DFT results

With r2SCAN+rVV10, we obtain for LiMg2Al5Te10 (I-4) a ρ of 4.26 g/cm^3, a decomposition energy ΔE_d (compound minus competing phases) of 7 meV atom⁻¹ and a cohesive energy of 3.43 eV/atom.
With DFT-r2SCAN, we obtain for BiMgZnO2(AsO4) (P2_1/m) a ρ of 5.99 g/cm^3, a decomposition energy ΔE_d (compound minus competing phases) of 34 meV atom⁻¹ and a cohesive energy of 4.33 eV/atom.
With DFT-r2SCAN, we obtain for Ba9Ni4Sn5O27 (Cm) a ρ of 6.49 g/cm^3, a decomposition energy ΔE_d (compound minus competing phases) of 34 meV atom⁻¹ and a cohesive energy of 5.09 eV/atom.
With DFT-r2SCAN, we obtain for Sc2ZrNi2 (C2/m) a ρ of 5.44 g/cm^3, a decomposition energy ΔE_d (compound minus competing phases) of 36 meV atom⁻¹, a cohesive energy of 4.97 eV/atom and a density of states at the Fermi energy of 0.80 per eV per atom.
With r2SCAN+rVV10, we obtain for Mg2BN2Br (P-6m2) a ρ of 2.96 g/cm^3, a decomposition energy ΔE_d (compound minus competing phases) of 101 meV atom⁻¹ and a cohesive energy of 4.70 eV/atom. Experimentally, Mg2BN2Br (monoclinic) has a density of 3.004 g/cm³ (powder, X-ray density).
With DFT-r2SCAN, we obtain for ordered GeTe0.5Se0.5 (R3m) a ρ of 5.31 g/cm^3, a decomposition energy ΔE_d (compound minus competing phases) of 18 meV atom⁻¹ and a cohesive energy of 3.27 eV/atom.
With r2SCAN+rVV10, we obtain for HgCd2Te2Se (Cmc2_1) a ρ of 6.45 g/cm^3, a decomposition energy ΔE_d (compound minus competing phases) of 35 meV atom⁻¹ and a cohesive energy of 2.27 eV/atom.
With DFT-r2SCAN, we obtain for Sc2Mo3O12 (Ia-3d) a ρ of 3.34 g/cm^3, a decomposition energy ΔE_d (compound minus competing phases) of 51 meV atom⁻¹ and a cohesive energy of 6.07 eV/atom.
Calculations on Lu2SeS2 (R-3m) with rev-vdW-DF2 yield a ρ of 6.59 g/cm^3.
Calculations on Hg2Zr12N11 (P-3m1) with DFT-r2SCAN yield a ρ of 8.27 g/cm^3, a decomposition energy ΔE_d (compound minus competing phases) of 19 meV atom⁻¹, a cohesive energy of 6.60 eV/atom and a density of states at the Fermi energy of 0.33 per eV per atom.
With DFT-r2SCAN, we obtain for HfZr3O8 (P-42m) a ρ of 7.14 g/cm^3, a decomposition energy ΔE_d (compound minus competing phases) of 32 meV atom⁻¹ and a cohesive energy of 7.57 eV/atom.
Calculations on 1T-Sc2CCl2 (P-3m1) with DFT-r2SCAN yield a ρ of 3.06 g/cm^3 and a cohesive energy of 5.48 eV/atom.
Calculations on Cs2Ag3Cu3Ge8Si6S24 (R3) with r2SCAN+rVV10 yield a ρ of 3.82 g/cm^3, a decomposition energy ΔE_d (compound minus competing phases) of -9 meV atom⁻¹ and a cohesive energy of 4.07 eV/atom.
With r2SCAN+U, we obtain for CaMn2O4 (Fdd2) a ρ of 4.26 g/cm^3 and a decomposition energy ΔE_d (compound minus competing phases) of 44 meV atom⁻¹. Measurements on CaMn2O4 (marokite, Pbcm) find a density of 4.64 g/cm³ (single crystal).
With DFT-r2SCAN, we obtain for Zr33PdAu11C30 (P3) a ρ of 8.79 g/cm^3, a decomposition energy ΔE_d (compound minus competing phases) of 47 meV atom⁻¹, a cohesive energy of 6.96 eV/atom and a density of states at the Fermi energy of 0.35 per eV per atom.
Calculations on ZnGa2SnN4 (Pc) with DFT-r2SCAN yield a ρ of 6.37 g/cm^3, a decomposition energy ΔE_d (compound minus competing phases) of 5 meV atom⁻¹ and a cohesive energy of 4.06 eV/atom.